First-principles data

Task: estimate the DFT (LDA) result for monoclinic SrMgCdInSn in C2, #5.
Answer: near-Fermi-level density of states (DOS, window half-width ≈ 0.4 eV) 0.274 states/eV per atom

Q: What does rVV10 give for WSn3S6Te2 in P3m1 (on the lattice of WMo3S6Te2) (remark: doubtful)?
A: The near-Fermi-level density of states (DOS, window half-width ≈ 0.4 eV) is 0.337 states/eV per atom.

Q: What does DFT-PBEsol give for trigonal LiPd₂Au₉ in P3̄m1, #164?
A: The near-Fermi-level density of states (DOS, window half-width ≈ 0.4 eV) is 0.330 states/eV per atom.

Task: estimate the DFT-r2SCAN result for hexagonal NbSnSe₂ in P6̄m2, #187.
Answer: near-Fermi-level density of states (DOS, window half-width ≈ 0.4 eV) 0.423 states/eV per atom and highest Γ-point phonon frequency of the simulation cell 321.9 cm⁻¹

Q: What does DFT-HSE06 give for Pd4Sn in P2/m?
A: The near-Fermi-level density of states (DOS, window half-width ≈ 0.4 eV) is 0.315 states/eV per atom.

Task: estimate the DFT (LDA) result for Sc3NiPt2 in P-3m1.
Answer: near-Fermi-level density of states (DOS, window half-width ≈ 0.4 eV) 0.656 states/eV per atom and enthalpy of mixing ΔH_mix from the Pm3̄m end members ScNi and ScPt -13.36 meV/atom

Q: What does DFT-r2SCAN give for monoclinic Ti₁₀CdIn in C2/m, #12 (-3% uniaxial strain along [100])?
A: The near-Fermi-level density of states (DOS, window half-width ≈ 0.4 eV) is 1.242 states/eV per atom, the strain energy is 3.204 meV/atom and the σ (uniaxial, tension positive) is -1.672 GPa.

Task: estimate the DFT-HSE06 result for orthorhombic In₄Ga₂NPSb₄ in Pmm2, #25.
Answer: near-Fermi-level density of states (DOS, window half-width ≈ 0.4 eV) 0.100 states/eV per atom

Task: estimate the optB88-vdW result for rhombohedral Pb₈Si₇C in R3m, #160.
Answer: near-Fermi-level density of states (DOS, window half-width ≈ 0.4 eV) 0.205 states/eV per atom

Q: What does optB86b-vdW+SOC give for FePb2 in Fmmm?
A: The near-Fermi-level density of states (DOS, window half-width ≈ 0.4 eV) is 0.805 states/eV per atom, the max. atomic spin moment ms is 2.280 Bohr magnetons and the largest magnitude of the atomic orbital moment μL is 0.200 Bohr magnetons.

Task: estimate the DFT-PBEsol result for cubic Sn₇Pb in P4̄3m, #215.
Answer: near-Fermi-level density of states (DOS, window half-width ≈ 0.4 eV) 0.122 states/eV per atom, Voigt–Reuss–Hill shear modulus 19.92 GPa, polycrystalline Young's modulus (Hill) 51.17 GPa, highest Γ-point phonon frequency of the simulation cell 177.6 cm⁻¹, mixing energy relative to Sn and Pb in the Fd3̄m structure 11.38 meV/atom and Poisson's ratio from the Hill-averaged bulk and shear moduli 0.284

Q: What does DFT-PBEsol give for trigonal AlB₂P₃ in P3m1, #156 (at 10 GPa)?
A: The near-Fermi-level density of states (DOS, window half-width ≈ 0.4 eV) is 0.179 states/eV per atom.

Task: estimate the r²SCAN+D3(BJ) result for trigonal Ti₂Mo₂S₅Se₃ in P3m1, #156 (+1.12% shear strain between [11-20] and [1-100]).
Answer: near-Fermi-level density of states (DOS, window half-width ≈ 0.4 eV) 0.247 states/eV per atom, strain energy 0.449 meV/atom and tangential stress 0.670 GPa

Task: estimate the r²SCAN+rVV10 result for Fe8Co2SnGe in I4/mmm.
Answer: near-Fermi-level density of states (DOS, window half-width ≈ 0.4 eV) 0.614 states/eV per atom, spin polarization near EF -46.32 % and max. atomic spin moment ms 2.973 Bohr magnetons

Task: estimate the r²SCAN+rVV10 result for monoclinic Al₂In₃NAs₄ in Cm, #8.
Answer: near-Fermi-level density of states (DOS, window half-width ≈ 0.4 eV) 0.032 states/eV per atom and enthalpy of mixing ΔH_mix from the Imm2 end members In₅NAs₄ and Al₅NAs₄ -9.583 meV/atom

Task: estimate the DFT-PBEsol result for orthorhombic Sr₄NiPtCu₂P₄ in Imm2, #44 (remark: doubtful).
Answer: near-Fermi-level density of states (DOS, window half-width ≈ 0.4 eV) 0.329 states/eV per atom

Task: estimate the DFT-r2SCAN result for orthorhombic NbVN₂ in Pmm2, #25 (3 + 3 superlattice).
Answer: near-Fermi-level density of states (DOS, window half-width ≈ 0.4 eV) 0.161 states/eV per atom

Task: estimate the DFT-PBEsol result for rock-salt ZrC in Fm-3m.
Answer: near-Fermi-level density of states (DOS, window half-width ≈ 0.4 eV) 0.159 states/eV per atom

Q: What does rMS-RPBEl give for rhombohedral Ni₆In₅Sn in R32, #155?
A: The near-Fermi-level density of states (DOS, window half-width ≈ 0.4 eV) is 0.525 states/eV per atom.

Task: estimate the DFT-PBEsol result for monoclinic ZrScRh₁₀ in C2/m, #12 (-2.25% uniaxial strain along [100], other dimensions held).
Answer: near-Fermi-level density of states (DOS, window half-width ≈ 0.4 eV) 1.091 states/eV per atom, strain energy 8.360 meV/atom and σ (uniaxial, tension positive) -8.653 GPa

Q: What does DFT-PBEsol give for tetragonal PdPt₄Ag₄ in I4/mmm, #139?
A: The near-Fermi-level density of states (DOS, window half-width ≈ 0.4 eV) is 0.789 states/eV per atom, the Voigt–Reuss–Hill shear modulus is 58.92 GPa, the polycrystalline Young's modulus (Hill) is 160.6 GPa, the elastic stiffness coefficient c11 is 290.5 GPa, the elastic stiffness coefficient c12 is 121.8 GPa and the elastic stiffness coefficient c13 is 170.9 GPa.

Task: estimate the DFT-HSE06 result for orthorhombic CaMgNb₂B₈ in Immm, #71.
Answer: near-Fermi-level density of states (DOS, window half-width ≈ 0.4 eV) 0.177 states/eV per atom

Task: estimate the AM05 result for rhombohedral AuNiO₂ in R3̄m, #166.
Answer: near-Fermi-level density of states (DOS, window half-width ≈ 0.4 eV) 0.611 states/eV per atom, spin polarization near EF 36.38 % and max. atomic spin moment ms 0.555 Bohr magnetons

Q: What does optB88-vdW give for Hf4NbMoC6 in C2/m?
A: The near-Fermi-level density of states (DOS, window half-width ≈ 0.4 eV) is 0.263 states/eV per atom.

Task: estimate the DFT-HSE06 result for monoclinic Ti₃Zn₂CuGa₆ in C2/m, #12.
Answer: near-Fermi-level density of states (DOS, window half-width ≈ 0.4 eV) 0.251 states/eV per atom, Voigt–Reuss–Hill shear modulus 78.30 GPa, polycrystalline Young's modulus (Hill) 192.6 GPa, highest Γ-point phonon frequency of the simulation cell 293.3 cm⁻¹, Poisson's ratio from the Hill-averaged bulk and shear moduli 0.230 and polycrystalline P-wave velocity 5.619 km s⁻¹

Q: What does rev-vdW-DF2 give for triclinic As₄Se₇ in P1̄, #2?
A: The near-Fermi-level density of states (DOS, window half-width ≈ 0.4 eV) is 0.293 states/eV per atom.

Q: What does AM05 give for orthorhombic CoSn₄ in Ccce, #68?
A: The near-Fermi-level density of states (DOS, window half-width ≈ 0.4 eV) is 0.440 states/eV per atom.

Q: What does DFT-r2SCAN give for orthorhombic IrPb in Cmcm, #63?
A: The near-Fermi-level density of states (DOS, window half-width ≈ 0.4 eV) is 0.531 states/eV per atom and the highest Γ-point phonon frequency of the simulation cell is 165.4 cm⁻¹.

Q: What does r²SCAN+D3(BJ)-ATM give for ZrTi2CuCd2 in I4/mmm (on the lattice of ZrTi2CuIn2)?
A: The near-Fermi-level density of states (DOS, window half-width ≈ 0.4 eV) is 0.759 states/eV per atom, the spin polarization near EF is 13.19 % and the max. atomic spin moment ms is 1.130 Bohr magnetons.

Q: What does SOGGA give for 1T-tantalum ditelluride in P3̄m1, #164?
A: The near-Fermi-level density of states (DOS, window half-width ≈ 0.4 eV) is 0.561 states/eV per atom.

Q: What does N12 give for Ta3AlC2 in P63/mmc (+1.5% uniaxial strain along [1-100], other dimensions held)?
A: The near-Fermi-level density of states (DOS, window half-width ≈ 0.4 eV) is 0.220 states/eV per atom.

Q: What does r²SCAN-L give for ScS in P63/mmc?
A: The near-Fermi-level density of states (DOS, window half-width ≈ 0.4 eV) is 0.631 states/eV per atom.